The (0001) stacking fault (4,1) in carborundum (P6<sub>3</sub>mc) (4H polytype, Zhdanov numbers counted towards the Si face, repeated every 53 Å) was studied in HSE06 on r2SCAN geometries (remark: may be wrong, to judge by measurements), where its calculated bandgap narrowing equals 0.454 eV, its valence band edge shift with respect to the perfect crystal equals 0.000 eV and its E<sub>CBM</sub> − E<sub>CBM</sub>(perfect crystal) equals -0.454 eV.